Calculated properties

r2SCAN with semicore states gives an O atom (bonded to 2 In and 1 Zn at 1.92 to 2.13 Å) in InGaZnO4 (amorphous, low density, 5.24 g/cm³) (defect-free quenched configuration #4) (remark: such values missed their lab check; a learned potential made the glass) a ¹⁷O quadrupolar coupling constant C_Q of 6.17 MHz.
r2SCAN meta-GGA gives an O atom (bonded to 1 In, 1 Ga and 1 Zn at 1.80 to 2.06 Å) in amorphous In-Ga-Zn oxide (In:Ga:Zn = 4:2:3) (defect-free, quenched sample 6) (remark: such values missed their lab check; a learned potential made the glass) a ¹⁷O quadrupolar coupling constant C_Q of 4.69 MHz and a quadrupole asymmetry parameter η of 0.39.